We ran DFT-r2SCAN on the O-doped Mo Σ3(111) GB (substitution at the open site, 2-fold cell) and found that its per-defect segregation energy is -2.13 eV, its grain boundary excess energy is 1.07 J/m^2, its excess volume V_ex is 0.488 Å and its specific resistance is 0.865 fΩ m². We ran HSE06 (VASP, on a learned potential's structure, coarse mesh) on a Σ5(310) grain boundary in Mo with S for its roomy atom and found that its per-defect segregation energy is -2.62 eV. When a Σ17(223) grain boundary in Cu with S for its roomy atom, in a 2-fold cell is calculated with r2SCAN (VASP, on a learned potential's structure, coarse mesh), the per-defect segregation energy is -0.61 eV.